{"compound": "WNi8", "space_group": "I4/mmm", "system": "+1.2% uniaxial strain along [100]", "method": "PBEsol", "atomic volume [Å3/atom]": 10.9}
{"compound": "Fe4 Rh1 Ti5", "space_group": "P4/mmm", "method": "LDA+SOC", "magnetization M [μB per atom]": 0.04}
{"compound": "Ag2 La3 Ni1 Sn3", "space_group": "P-62m", "method": "HSE06", "remark": "without LO-TO splitting", "top zone-centre optical mode [cm-1]": 163}
{"compound": "SiH2Br2", "space_group": "C2/c", "system": "at 4 GPa", "method": "HISS", "remark": "doubtful", "conduction-band effective mass [m₀]": 0.46}